| compound | symmetry | system | method | result |
|---|---|---|---|---|
| LuZn2In | Fm-3m | - | r2SCAN | enthalpy of formation -0.25 eV per atom |
| monoclinic AuPO4 | C2/c | - | r2SCAN+rVV10 | ρ 6.00 g/cm³; formation energy ΔEcp relative to the most competing phases -116 meV/atom; energy of cohesion 4.58 eV per atom |
| tetragonal ordered In0.5Al0.5Se | I4/mcm | - | HSE06 | total magnetic moment per atom 0.00 μ_B/atom |
| rhombohedral AuLiF2 | R-3m | - | HSE06 | computed min. direct gap 3.54 eV |
| trigonal Bi3Ni3Ti2Li | P3m1 | temperature: 300 | Boltzmann equation in PET-OMat (on a structure that the potential relaxed and DFT didn't) | phonon mean free path at 50% cumulative lattice thermal conductivity at room temperature (BTE, machine-learning potential) 88.1 nm |
| rhombohedral Ge2TeI2 | R-3m | - | r2SCAN+rVV10 | V/N 31.7 Å³/atom |
| cubic TiIn2F6 | Fm-3m | - | G0W0@r2SCAN (with r2SCAN's spin-orbit coupling added) | computed direct QP gap (G₀W₀+SOC) 5.80 eV; computed offset of the smallest direct gap above the band gap in G0W0 with SOC 0.12 eV |
| cubic Cs2Sr2C3O9 | I213 | - | PBEsol | ρ 4.13 g/cm³ |